DFT results

trigonal manganese(II) hexacyanoferrate(II) (Mn2Fe(CN)6) [P-31m] by r²SCAN => net magnetization 0.00 μB/atom
V2Ru3Pt3 [Pmmm] by r²SCAN => net magnetization 0.00 μB/atom
rhombohedral Mg2NbMoO6 [R3] by r2SCAN+U => net magnetization 0.00 μB/atom
orthorhombic UMoC2 [Pnma] by r²SCAN => net magnetization 0.00 μB/atom
ScFeAl [Amm2] by r²SCAN => net magnetization 0.56 μB/atom
rhombohedral Sc4Zn3In [R-3m] by r²SCAN => net magnetization 0.00 μB/atom
tetragonal Mn2NbGa [P4/mmm] by r²SCAN => net magnetization 0.00 μB/atom
Zr5Ga2Sn [I4/mcm] by r²SCAN => net magnetization 0.48 μB/atom
monoclinic Tl2Pd2US4 [C2/m] by r²SCAN => net magnetization 0.00 μB/atom
monoclinic K2Cu3As4O12 [C2/m] by r²SCAN => net magnetization 0.00 μB/atom
monoclinic Sc6PdGa3 [P2_1/m] by r²SCAN => net magnetization 0.16 μB/atom
monoclinic V6Mo3Cr [P2_1/m] by r²SCAN => net magnetization 0.04 μB/atom